r²SCAN+rVV10 predicts that the (001) surface of cobalt monotelluride in P4/nmm, No. 129 has a surface energy of 0.26 J/m².
r²SCAN+rVV10 gives CuNbCO5 in C2/c a theoretical density of 4.82 g/cm3, an energy relative to competing phases of 71 meV per atom and an E_coh of 5.95 eV atom⁻¹.
r²SCAN+rVV10 predicts that the (110) surface of cobalt difluoride in Pbcn, No. 60 has a VBM depth below vacuum of 6.09 eV.
r²SCAN predicts that TiTcO₄ in I4₁md, No. 109 has a formation energy of -2.50 eV atom⁻¹.
r²SCAN predicts that the (10-10) surface of Mn₃Pd in P6₃/mmc, No. 194 has an E_vac − EF of 4.47 eV.
HSE06 predicts that fluorite-type mercury(II) fluoride has a calculated smallest valence-to-conduction band separation at the same k-point of 2.90 eV and a bandgap calculated with spin–orbit coupling (SOC) of 2.48 eV.
r²SCAN predicts that Ca₅CdNiSe₇ in R3m, No. 160 has a theoretical density of 4.54 g/cm3, an energy relative to competing phases of 76 meV per atom and an E_coh of 4.16 eV atom⁻¹.
r²SCAN+rVV10 predicts that Sc₃Se₅ in C2, No. 5 has a theoretical density of 4.61 g/cm3, an energy relative to competing phases of 54 meV per atom and an E_coh of 5.07 eV atom⁻¹.
r²SCAN+rVV10 gives In2Ge2S3 in P3m1 a theoretical density of 4.73 g/cm3, an energy relative to competing phases of 27 meV per atom, an E_coh of 3.76 eV atom⁻¹ and a density of states at the Fermi energy of 0.01 per eV per atom.
r²SCAN+DMFT at 600 K with a fixed double counting predicts that FePd₆Pt in Fm-3m, No. 225 (double counting: fixed, bands: r2scan, kelvin: 600) has a share of the density of states projected onto magnetic ions at the poorer gap edge in dynamical mean-field theory (0 if there is no gap or a wide band sets it) of 0.00 % and an average long-lived magnetic moment of the Fe atoms from DMFT of 3.16 Bohr magnetons.
diffusion Monte Carlo on cohesion (with LDA's fixed nodes, against r²SCAN+rVV10) predicts that Sb₂TeS₂ in R3m, No. 160 has a DMC correction to the cohesive energy of -0.13 eV atom⁻¹.
r²SCAN predicts that MnFe in Cmmm has a formation energy of 0.05 eV atom⁻¹.